Calculated properties

Compound; Space group; Case; Functional; Result
LaY; P-6m2; +3.6% biaxial strain in the (0001) plane; SCAN; "mean carrier speed at the Fermi energy 2.898 10⁵ m/s; average in-plane stress (tensile positive) 1.953 GPa"
monoclinic MoSnS₄; P2/m; -; rVV10; "D(E) averaged from about 0.2 eV below to about 0.2 eV above E_F 0.383 states/eV per atom; shear modulus (VRH average) 25.69 GPa; isotropic Young's modulus in the Voigt–Reuss–Hill (VRH) scheme 64.07 GPa; ν (Hill average) 0.247"